GGA-PBEsol predicts that YbAgIn2 (space group Cmcm, orthorhombic) has a bulk modulus B of 63 GPa.